Computed values

formula, space group, method, result
Li2YScGe2, P-4m2, r²SCAN, energy of formation -0.64 eV per atom
WNiB2, C2/m, r²SCAN, density 11.95 g/cm³; energy above competing phases 74 meV/atom; cohesive energy 6.55 eV/atom; states at Fermi level 0.41 per eV per atom
strontium lead copper oxide (SrPb₃Cu₈O₈), "P-1, no. 2", r2SCAN+U, net moment 0.00 μB per atom
beryllium antimonide (BeSb₂), "P4₁2₁2, no. 92", r²SCAN, bulk modulus 51 GPa